First-principles data

CaZr(AsO4)2 in I-4m2, at 300 K by r²SCAN -> lattice thermal conductivity 9.0 W/m-K, κ_lat without phonon-isotope scattering 9.0 W/m-K, κph with boundary scattering for 100 nm grains 6.2 W/m-K, thermal diffusivity α (lattice only) 3.7 mm²/s, isochoric volumetric heat capacity 2.43 MJ/(m³ K), specific-heat-weighted anharmonic phonon linewidth in percent of frequency 1.6
tetragonal ZrWO4 in I41/amd, 300 K by r2SCAN+U -> lattice thermal conductivity 14 W/m-K, κ_lat without phonon-isotope scattering 15 W/m-K, κph with boundary scattering for 100 nm grains 10 W/m-K, thermal diffusivity α (lattice only) 5.0 mm²/s, isochoric volumetric heat capacity 2.92 MJ/(m³ K), specific-heat-weighted anharmonic phonon linewidth in percent of frequency 2.4
orthorhombic K2LaCl5 in Pnma, 300 K by r2SCAN+rVV10 -> phonon thermal conductivity along the a axis 0.69 W/m-K, LTC along the b-axis 0.93 W/m-K, lattice thermal conductivity along the c axis 0.68 W/m-K
Ba2ZnWO6 in Fm-3m, at 600 K by r²SCAN -> lattice thermal conductivity 2.4 W/m-K, κ_lat without phonon-isotope scattering 2.4 W/m-K, κph with boundary scattering for 100 nm grains 2.2 W/m-K, thermal diffusivity α (lattice only) 0.83 mm²/s, isochoric volumetric heat capacity 2.91 MJ/(m³ K), specific-heat-weighted anharmonic phonon linewidth in percent of frequency 5.4
rhombohedral La2GeI2 in R-3m, 300 K by r2SCAN+rVV10 -> lattice thermal conductivity 3.4 W/m-K, κ_lat without phonon-isotope scattering 3.4 W/m-K, κph with boundary scattering for 100 nm grains 2.3 W/m-K, thermal diffusivity α (lattice only) 3.1 mm²/s, isochoric volumetric heat capacity 1.08 MJ/(m³ K), specific-heat-weighted anharmonic phonon linewidth in percent of frequency 1.1
monoclinic Ba3Al10GeO20 in C2/m, 600 K by r²SCAN -> lattice thermal conductivity 3.0 W/m-K, κ_lat without phonon-isotope scattering 3.0 W/m-K, κph with boundary scattering for 100 nm grains 2.4 W/m-K, thermal diffusivity α (lattice only) 0.99 mm²/s, isochoric volumetric heat capacity 3.01 MJ/(m³ K), specific-heat-weighted anharmonic phonon linewidth in percent of frequency 2.9
hexagonal RbZnF3, 300 K by r²SCAN -> lattice thermal conductivity 2.0 W/m-K, κ_lat without phonon-isotope scattering 2.0 W/m-K, κph with boundary scattering for 100 nm grains 1.7 W/m-K, thermal diffusivity α (lattice only) 0.76 mm²/s, isochoric volumetric heat capacity 2.60 MJ/(m³ K), specific-heat-weighted anharmonic phonon linewidth in percent of frequency 4.6
Ca2CoNbO6 in P21/c, at 300 K by r2SCAN+U -> lattice thermal conductivity 8.0 W/m-K, κ_lat without phonon-isotope scattering 8.0 W/m-K, κph with boundary scattering for 100 nm grains 5.2 W/m-K, thermal diffusivity α (lattice only) 2.8 mm²/s, isochoric volumetric heat capacity 2.87 MJ/(m³ K), specific-heat-weighted anharmonic phonon linewidth in percent of frequency 1.7
tetragonal HfZr2Ni4Bi2Sb2 in I-42m, 300 K by r²SCAN -> phonon thermal conductivity along the a axis 6.8 W/m-K, LTC along the b-axis 6.8 W/m-K, lattice thermal conductivity along the c axis 6.7 W/m-K
rhombohedral Ba3ScIrO6 in R-3c, 300 K by r²SCAN -> phonon thermal conductivity along the a axis 4.9 W/m-K, LTC along the b-axis 4.9 W/m-K, lattice thermal conductivity along the c axis 9.2 W/m-K
Sc4In2O9 in P-3c1, at 600 K by r²SCAN -> phonon thermal conductivity along the a axis 4.6 W/m-K, LTC along the b-axis 4.6 W/m-K, lattice thermal conductivity along the c axis 4.7 W/m-K
MoSi2-type Ti2Pd in I4/mmm, 600 K by r²SCAN (remark: metallic, and in good metals electrons carry most of the heat; by r2SCAN, their part is 47 W/(m K) at 300 K; the lattice part leaves out scattering by electrons, so may be too high) -> lattice thermal conductivity 4.7 W/m-K, κ_lat without phonon-isotope scattering 4.8 W/m-K, κph with boundary scattering for 100 nm grains 3.4 W/m-K, thermal diffusivity α (lattice only) 1.8 mm²/s, isochoric volumetric heat capacity 2.55 MJ/(m³ K), specific-heat-weighted anharmonic phonon linewidth in percent of frequency 3.5
scheelite LuVO4, 600 K by r²SCAN -> lattice thermal conductivity 3.3 W/m-K, κ_lat without phonon-isotope scattering 3.3 W/m-K, κph with boundary scattering for 100 nm grains 2.8 W/m-K, thermal diffusivity α (lattice only) 1.0 mm²/s, isochoric volumetric heat capacity 3.34 MJ/(m³ K), specific-heat-weighted anharmonic phonon linewidth in percent of frequency 3.9
PrBi2O4Cl in P4/mmm, at 300 K by r²SCAN -> phonon thermal conductivity along the a axis 7.4 W/m-K, LTC along the b-axis 7.4 W/m-K, lattice thermal conductivity along the c axis 1.0 W/m-K
trigonal Ba3MgTaNbO9 in P3m1, 300 K by r²SCAN -> lattice thermal conductivity 5.1 W/m-K, κ_lat without phonon-isotope scattering 5.1 W/m-K, κph with boundary scattering for 100 nm grains 3.6 W/m-K, thermal diffusivity α (lattice only) 2.1 mm²/s, isochoric volumetric heat capacity 2.44 MJ/(m³ K), specific-heat-weighted anharmonic phonon linewidth in percent of frequency 1.9
monoclinic Li2NiO3 in C2/m, 600 K by r2SCAN+U -> phonon thermal conductivity along the a axis 6.8 W/m-K, LTC along the b-axis 6.4 W/m-K, lattice thermal conductivity along the c axis 4.1 W/m-K
rhombohedral RbLuS2 in R-3m, 600 K by r2SCAN+rVV10 -> phonon thermal conductivity along the a axis 2.7 W/m-K, LTC along the b-axis 2.7 W/m-K, lattice thermal conductivity along the c axis 1.6 W/m-K
alpha-alane (AlH3), 600 K by r²SCAN -> phonon thermal conductivity along the a axis 26 W/m-K, LTC along the b-axis 26 W/m-K, lattice thermal conductivity along the c axis 39 W/m-K
orthorhombic PrV2O6(IO3) in Pbcm, 300 K by r²SCAN -> lattice thermal conductivity 2.0 W/m-K, κ_lat without phonon-isotope scattering 2.0 W/m-K, κph with boundary scattering for 100 nm grains 1.8 W/m-K, thermal diffusivity α (lattice only) 0.94 mm²/s, isochoric volumetric heat capacity 2.16 MJ/(m³ K), specific-heat-weighted anharmonic phonon linewidth in percent of frequency 2.8
monoclinic LiPr2(CN2)2F3 in C2/c, 300 K by r²SCAN -> phonon thermal conductivity along the a axis 2.1 W/m-K, LTC along the b-axis 2.4 W/m-K, lattice thermal conductivity along the c axis 2.3 W/m-K
monoclinic DyP5 in P21/m, 300 K by r²SCAN -> lattice thermal conductivity 7.6 W/m-K, κ_lat without phonon-isotope scattering 7.6 W/m-K, κph with boundary scattering for 100 nm grains 4.1 W/m-K, thermal diffusivity α (lattice only) 4.4 mm²/s, isochoric volumetric heat capacity 1.73 MJ/(m³ K), specific-heat-weighted anharmonic phonon linewidth in percent of frequency 0.90
orthorhombic CuRhSiS4 in Imma, 600 K by r²SCAN -> phonon thermal conductivity along the a axis 6.6 W/m-K, LTC along the b-axis 6.3 W/m-K, lattice thermal conductivity along the c axis 6.5 W/m-K
rhombohedral MgZr(BO3)2 in R-3, 600 K by r²SCAN -> phonon thermal conductivity along the a axis 5.0 W/m-K, LTC along the b-axis 5.0 W/m-K, lattice thermal conductivity along the c axis 3.9 W/m-K
Sr4CoTaO8 in Cmmm, at 300 K by r2SCAN+U -> phonon thermal conductivity along the a axis 7.1 W/m-K, LTC along the b-axis 5.5 W/m-K, lattice thermal conductivity along the c axis 7.1 W/m-K